With r²SCAN+U, we obtain for Ba2 Co1 O6 Ru1 in Cm a magnetisation μ$_{0M}$ of 0.32 T. Calculations on Ag1 Ga5 Sr2 in Cmcm with r²SCAN yield an unscreened plasma frequency of 3.36 eV, a square root of the mean-square Fermi velocity of 5.26 ×10⁵ m/s, a ρλ of 24.7 ×10⁻¹⁶ Ω m², a lowest plasma frequency ω$_p$ of 2.26 eV, a maximum Drude plasma frequency of 4.01 eV and a ρ × λ (best axis) of 16.9 ×10⁻¹⁶ Ω m². With r²SCAN, we obtain for Ga4 Ir1 Pt1 in I4$_1$/amd an avg. Bader charge (Ir) of -1.42 e, an avg. Bader charge (Pt) of -1.35 e and an avg. Bader charge (Ga) of 0.69 e. Calculations on Ga1 Ge1 Pt1 Sc1 in Amm2 with r²SCAN yield a maximum ρλ over the transport axes of 23.8 ×10⁻¹⁶ Ω m². Calculations on MgPt7Sb2P2 in I4/mmm with r²SCAN yield a maximum ρλ over the transport axes of 25.4 ×10⁻¹⁶ Ω m². Calculations on S3 Sn1 Tl2 in C2/m with r²SCAN+SOC yield a valence-band spin splitting of 0.00 meV, a k-linear spin-splitting coefficient of the valence band of 0.00 eV Å, a spin splitting of the conduction band of 0.00 meV and a linear spin-splitting coefficient of the conduction band of 0.00 eV Å. Calculations on Ge2 Ir1 Mg4 Ru1 in P-6m2 with r²SCAN yield a mean interband ε″ (800–2500 nm) of 15. With r²SCAN+rVV10, we obtain for Ag2 Se1 Sn1 Te2 in Cmc2$_1$ a silver 4d occupation number per atom of 9.9, a VBM-referenced center of mass of the occupied Ag 4d partial DOS of -3.87 eV, a tin 5s occupation number per atom of 1.4, a VBM-referenced center of mass of the occupied Sn 5s partial DOS of -8.28 eV, a tin 5p occupation number per atom of 2.1 and a tellurium 5s occupation number per atom of 1.8.